DFT results

HISS predicts that PdSe2 (No. 205) has a calculated band gap of 0.00 eV. In experiments on PdSe2 (Pbca), the band gap is 0.4 eV (thermal gap).
DFT-PBEsol gives AgCuIn2S4 (No. 121) a volume of 22.2 Å³/atom.